Simulation summary

At the DFT-PBEsol level, SrIr2As2 in No. 139 shows a C33 of 107.9 GPa, a C44 of 3.29 GPa and a polycrystalline Poisson's ratio ν (Hill average) of 0.390. According to DFT-PBEsol, Sc6CuSe2 in No. 189 has a C33 of 126.2 GPa, a C44 of 62.71 GPa, a max. Γ phonon freq. (computed cell) of 251.8 cm⁻¹, a polycrystalline Poisson's ratio ν (Hill average) of 0.255, an isotropic aggregate VP of 5.580 km/s and a vt (polycrystal) of 3.199 km/s. According to DFT-PBEsol, Ti6In2N in No. 123 has a C33 of 165.7 GPa, a C44 of 83.40 GPa and a polycrystalline Poisson's ratio ν (Hill average) of 0.316. At the DFT-PBEsol level, Co2MoSi3 in No. 160 shows a C33 of 379.4 GPa, a C44 of 102.2 GPa, a polycrystalline Poisson's ratio ν (Hill average) of 0.278, an isotropic aggregate VP of 7.519 km/s, a vt (polycrystal) of 4.167 km/s and a Debye temperature (elastic) of 584.7 K. At the DFT-PBEsol level, Ti2HfCN2 in P-3m1 shows a C33 of 498.9 GPa, a C44 of 208.6 GPa and a polycrystalline Poisson's ratio ν (Hill average) of 0.218. At the DFT-r2SCAN level, Zr6FeAs2 in P-62m shows a C33 of 187.4 GPa, a C44 of 80.54 GPa, a polycrystalline Poisson's ratio ν (Hill average) of 0.282, an isotropic aggregate VP of 5.520 km/s, a vt (polycrystal) of 3.040 km/s and a Debye temperature (elastic) of 375.7 K. According to DFT-PBEsol, SrMgO2 in No. 152 has a C33 of 141.8 GPa, a C44 of 36.33 GPa, a max. Γ phonon freq. (computed cell) of 640.2 cm⁻¹, a polycrystalline Poisson's ratio ν (Hill average) of 0.315, an isotropic aggregate VP of 6.050 km/s and a vt (polycrystal) of 3.144 km/s. At the DFT-HSE06 level, VNi3 in No. 194 shows a C33 of 411.6 GPa, a C44 of 72.30 GPa, a polycrystalline Poisson's ratio ν (Hill average) of 0.310, an isotropic aggregate VP of 6.559 km/s, a vt (polycrystal) of 3.442 km/s and a Debye temperature (elastic) of 518.8 K. At the DFT-r2SCAN level, NbNi in P4/nmm shows a C33 of 302.1 GPa, a C44 of 87.73 GPa and a polycrystalline Poisson's ratio ν (Hill average) of 0.367. At the DFT-PBEsol level, YbNi2P2 in No. 69 (remark: doubtful: it relaxed to a cell whose proportions differ from the given one's by over 8%) shows a C33 of 264.7 GPa, a C44 of 100.5 GPa, a polycrystalline Poisson's ratio ν (Hill average) of 0.264, an isotropic aggregate VP of 5.501 km/s, a vt (polycrystal) of 3.117 km/s and a Debye temperature (elastic) of 434.2 K. At the HISS level, Ta5CN4 in P-6m2 shows a C33 of 957.3 GPa, a C44 of 244.4 GPa and a polycrystalline Poisson's ratio ν (Hill average) of 0.204. According to DFT-PBEsol, ordered LaP0.2Sb0.8 in No. 139 has a C33 of 149.7 GPa, a C44 of 19.60 GPa, a polycrystalline Poisson's ratio ν (Hill average) of 0.267, an isotropic aggregate VP of 4.073 km/s, a vt (polycrystal) of 2.297 km/s and a Debye temperature (elastic) of 239.0 K. According to DFT-PBEsol, TiIrSi in No. 187 has a C33 of 371.8 GPa, a C44 of 74.32 GPa, a polycrystalline Poisson's ratio ν (Hill average) of 0.321, an isotropic aggregate VP of 5.758 km/s, a vt (polycrystal) of 2.954 km/s and a Debye temperature (elastic) of 407.5 K. At the DFT-PBEsol level, InPO4 in I-4 shows a C33 of 24.89 GPa, a C44 of 9.45 GPa, a polycrystalline Poisson's ratio ν (Hill average) of 0.284, an isotropic aggregate VP of 2.945 km/s, a vt (polycrystal) of 1.617 km/s and a Debye temperature (elastic) of 207.0 K. According to DFT-PBEsol, Ba3Ca3As2P4 in No. 189 has a C33 of 83.90 GPa, a C44 of 29.41 GPa and a polycrystalline Poisson's ratio ν (Hill average) of 0.275. At the DFT-PBEsol level, Y4NbN5 in No. 79 shows a C33 of 250.7 GPa, a C44 of 124.2 GPa, a polycrystalline Poisson's ratio ν (Hill average) of 0.191, an isotropic aggregate VP of 7.272 km/s, a vt (polycrystal) of 4.496 km/s and a Debye temperature (elastic) of 622.8 K. According to DFT-PBEsol, CoAg3Zn4 in No. 123 has a C33 of 142.8 GPa, a C44 of 65.24 GPa, a polycrystalline Poisson's ratio ν (Hill average) of 0.338, an isotropic aggregate VP of 4.446 km/s, a vt (polycrystal) of 2.201 km/s and a Debye temperature (elastic) of 303.9 K. At the DFT-PBEsol level, ZrPtGe in P63mc shows a C33 of 200.9 GPa, a C44 of 74.03 GPa, a polycrystalline Poisson's ratio ν (Hill average) of 0.310, an isotropic aggregate VP of 4.661 km/s, a vt (polycrystal) of 2.444 km/s and a Debye temperature (elastic) of 313.4 K. At the DFT-PBEsol level, NbVO5 in P4/nmm shows a C33 of 109.8 GPa, a C44 of 35.89 GPa, a polycrystalline Poisson's ratio ν (Hill average) of 0.287, an isotropic aggregate VP of 6.284 km/s, a vt (polycrystal) of 3.435 km/s and a Debye temperature (elastic) of 481.4 K. At the rVV10 level, Nb2Mo2O11 in No. 166 shows a C33 of 34.64 GPa, a C44 of 21.38 GPa and a polycrystalline Poisson's ratio ν (Hill average) of 0.271. According to N12, AgIn3Sb2Te2 in No. 115 has a C33 of 54.10 GPa, a C44 of 23.29 GPa and a polycrystalline Poisson's ratio ν (Hill average) of 0.306. At the DFT-PBEsol level, SrAuP in No. 109 shows a C33 of 157.6 GPa, a C44 of 33.91 GPa, a polycrystalline Poisson's ratio ν (Hill average) of 0.290, an isotropic aggregate VP of 4.002 km/s, a vt (polycrystal) of 2.177 km/s and a Debye temperature (elastic) of 256.2 K. According to DFT-PBEsol, Nb2ZnAl3 in P63/mmc has a C33 of 306.9 GPa, a C44 of 99.75 GPa, a polycrystalline Poisson's ratio ν (Hill average) of 0.217, an isotropic aggregate VP of 6.983 km/s, a vt (polycrystal) of 4.199 km/s and a Debye temperature (elastic) of 557.8 K. According to DFT-PBEsol, LaRhPdSbAs in No. 129 has a C33 of 190.3 GPa, a C44 of 37.36 GPa, a polycrystalline Poisson's ratio ν (Hill average) of 0.354, an isotropic aggregate VP of 4.505 km/s, a vt (polycrystal) of 2.143 km/s and a Debye temperature (elastic) of 263.8 K.